crystal	symmetry	method	shear modulus [GPa]	Young's modulus [GPa]
LiAsTeO6	No. 149	r2SCAN	41	105
In2Ni3S2	No. 166	r2SCAN	41	105